Simulation summary

| Crystal | System | Method | Remark | Result |
|---|---|---|---|---|
| polar orthorhombic (Pca21) Hf0.5Zr0.5O2 with Ti on 9.38% of the cation sites | stress-free, one quasi-random Zr15Hf14Ti3O64 cell, single domain, axis 1 the long one and 3 along the polarization as counted from fluorite | HSE | not checked against measurements | piezoelectric charge coefficient (d33) -2.2 pm/V; piezoelectric charge coefficient (d31) -10.5 pm/V; piezoelectric charge coefficient (d32) -1.6 pm/V; piezoelectric charge coefficient (d15) -9.5 pm/V; piezoelectric charge coefficient (d24) 6.8 pm/V; d33,f piezo coefficient of a clamped thin film (c-axis direction) -4.50 pm/V |
| (Zn, Hf)-codoped w-Al₀.₇₅Sc₀.₂₅N with Zn on 4.17% and Hf on 4.17% of cation sites | stress-free, one quasi-random Al32Sc12Hf2Zn2N48 cell, single domain | DFT-LDA | the same calculation in r2SCAN+rVV10 missed its lab check | piezoelectric charge coefficient (d33) 24.1 pm/V; piezoelectric charge coefficient (d31) -8.9 pm/V; piezoelectric charge coefficient (d15) -3.2 pm/V; d33,f piezo coefficient of a clamped thin film (c-axis direction) 12.47 pm/V |
| wurtzite GaN with Mg on 6.25% of the cation sites and compensating vacancies on 2.08% of the N sites | stress-free, one quasi-random Ga45Mg3N47 cell, single domain | DFT-LDA | the same calculation in r2SCAN+rVV10 missed its lab check | piezoelectric charge coefficient (d33) 3.3 pm/V; piezoelectric charge coefficient (d31) -1.8 pm/V; piezoelectric charge coefficient (d15) -3.9 pm/V; d33,f piezo coefficient of a clamped thin film (c-axis direction) 2.39 pm/V |
| aluminum- and scandium-doped Pca2_1 ZrO₂ with the two dopants on 3.12% and 3.12% of the cation sites respectively and 1.56% of the O sites vacant for charge compensation | stress-free, one quasi-random Zr30AlScO63 cell, single domain, axis 1 the long one and 3 along the polarization as counted from fluorite | r²SCAN | not checked against measurements | piezoelectric charge coefficient (d33) -1.5 pm/V; piezoelectric charge coefficient (d31) -4.4 pm/V; piezoelectric charge coefficient (d32) -2.9 pm/V; piezoelectric charge coefficient (d15) -4.9 pm/V; piezoelectric charge coefficient (d24) 12.4 pm/V; d33,f piezo coefficient of a clamped thin film (c-axis direction) -3.60 pm/V |